r2SCAN+rVV10 run on (010)-oriented Ni5PoSeTa surface (Cmmm, No. 65), non-spin-polarized finished: work function = 4.05 eV
r²SCAN run on (010)-oriented CoFe2Sn surface (Cmcm, No. 63) finished: work function = 4.60 eV
r²SCAN run on MnRhGe (Pnma), (101) surface finished: work function = 4.34 eV
r²SCAN run on Ta2Ru4SnGe (I41/amd), (114) surface finished: work function = 4.22 eV
r²SCAN run on (111)-oriented CuGa2Ta surface (P4/mmm, No. 123) finished: work function = 4.68 eV
r²SCAN run on (021)-oriented AlGaMo surface (Cmcm, No. 63) finished: work function = 4.21 eV
r²SCAN run on (11-20)-oriented FeTcTi2 surface (R-3m, No. 166) finished: work function = 4.52 eV
r²SCAN run on (112)-oriented AlHfTi2 surface (I4/mmm, No. 139) finished: work function = 4.28 eV
r²SCAN run on (100)-oriented Ge3VW4 surface (I4/mcm, No. 140) finished: work function = 4.23 eV
r²SCAN run on (001)-oriented AlNbPt surface (Cmcm, No. 63) finished: work function = 4.10 eV
r²SCAN run on Mg2Zr3N5 (C2/m), (201) surface finished: work function = 2.29 eV
r²SCAN run on Zr5In7Ga5Sn3 (F222), (101) surface finished: work function = 4.11 eV